We ran SevenNet-0 (machine-learned potential) on a neutral Te vacancy (next to 3 Bi, 1 In and 2 Sb) in a sheet of Bi2InSbTe6 (20-atom cell, from the pure elements) and found that its defect formation enthalpy ΔHf is 0.85 eV.